We ran transition-state theory on optB88-vdW//r²SCAN+rVV10 on tetrakis(dimethylamido)hafnium adsorbed on a full inhibitor layer of methanesulfonic acid (bound by MeSO3H + NH2* → CH3SO3* + NH3; 3.4 per nm²) on amorphous Si3N4 with surface densities of 4.3 NH2 and 4.3 NH per nm² (1.16 nm² cell, gas at 10 Pa) (remark: not checked against measurements; one patch of a glass that a learned potential made; the slab has a lower form; with estimated vibrations) and found that its log10 of the equilibrium fractional coverage by the intact molecule, ignoring reactions (250 °C) is -10.2.
We ran transition-state theory on optB88-vdW//r²SCAN+rVV10 on HfCl4 adsorbed on a full inhibitor layer of bis(dimethylamino)dimethylsilane (bound by SiMe2(NMe2)2 + H* → SiC4H12N* + C2H7N; 2.3 per nm²), less one molecule per cell, on hydroxylated (-111) surface of monoclinic ZrO2, with 4.5 bridging OH groups per nm² (1.33 nm² cell, gas at 10 Pa) (remark: not checked against measurements; with estimated vibrations) and found that its log10 of the equilibrium fractional coverage by the intact molecule, ignoring reactions (250 °C) is 0.0.
We ran transition-state theory on optB88-vdW//r²SCAN+rVV10 on bis(ethylbenzene)molybdenum adsorbed on a full inhibitor layer of (dimethylamino)trimethylsilane (bound by SiMe3(NMe2) → SiC5H14N* + ½ H2; 2.0 per nm²), less one molecule per cell, on bare W(110) (1.48 nm² cell, gas at 10 Pa) (remark: not checked against measurements; a structure isn't fully relaxed; with estimated vibrations) and found that its log10 of the equilibrium fractional coverage by the intact molecule, ignoring reactions (250 °C) is 0.0.
We ran transition-state theory on ωB97M-V//r²SCAN+rVV10 on bis(ethylcyclopentadienyl)ruthenium adsorbed on a full inhibitor layer of tris(dimethylamino)(methyl)silane (bound by SiMe(NMe2)3 + H* → SiC5H15N2* + C2H7N; 1.4 per nm²) on amorphous SiO2 with 4.1 OH per nm² (1.45 nm² cell, gas at 10 Pa) (remark: not checked against measurements; one patch of a glass that a learned potential made; the slab has a lower form; with estimated vibrations) and found that its log10 of the equilibrium fractional coverage by the intact molecule, ignoring reactions (250 °C) is -5.4.